| Formula | Space group | System | Functional | Remark | Result |
|---|---|---|---|---|---|
| rhombohedral Ba₄SiGe | R3̄m, #166 | (112̄0) face, 5.5 Å film | DFT (PBEsol) | - | surface formation energy 0.4 J/m^2 |
| monoclinic AsP₃ | Pm, #6 | sheet, 1 layer | DFT (LDA) | doubtful | electron affinity (EA) 4.0 eV |
| SnHfSe3 | P21/m | sheet, 1 layer | DFT (LDA) | doubtful: it includes the strain energy of another functional's geometry | formation energy from the elements -0.9 eV/atom |
| rhombohedral K₂MgC₂O₆ | R3̄m, #166 | silver substitutional on magnesium, 1 in 4 | PET-OMat-S (machine-learned potential) | - | substitution energy E_sub 5.7 eV |
| MgPd₂Cu | - | (110) film, about 11 Å thick | hybrid DFT (HSE06) | - | E_vac − EF 4.1 eV |
| Al3B5P5As3 | P3m1 | Hg substituting for Al (site 2 of 3), 1 in 9 | r2SCAN+D3(BJ) | - | substitution energy E_sub 2.0 eV |
| cubic Fe₃Ge | Pm3̄m, #221 | tin substitutional on iron, 4.17% Sn | DFT (r2SCAN) | - | mean density of states in a window of roughly ±0.4 eV centred on EF 0.492 states/eV per atom; spin polarization P close to the Fermi level -19.85 %; total spin magnetic moment of the cell 60.08 Bohr magnetons; highest spin moment of any atom 2.786 Bohr magnetons |
| orthorhombic SrMg₂O₃ | Immm, #71 | (100) face, 6.7 Å film | DFT (PBEsol) | - | computed band gap 2.3 eV |
| hexagonal Sc₃Ir₂In₃ | P6̄2m, #189 | (101̄0) face, 19.2 Å film | hybrid DFT (HSE06) | doubtful | mean density of states in a window of roughly ±0.2 eV centred on EF 0.462 states/eV per atom |
| Pt5Cu | C2/m | - | DFT (PBEsol) | - | Debye temperature from elastic constants 279.6 K |
| monoclinic CsVSe₂ | C2/c, #15 | (001) face, 10.6 Å film | hybrid DFT (HSE06) | - | magnetic moment 0.4 μB/atom |
| orthorhombic Nb₆Mo₅Ru | Immm, #71 | - | WC | - | mean density of states in a window of roughly ±0.4 eV centred on EF 0.613 states/eV per atom |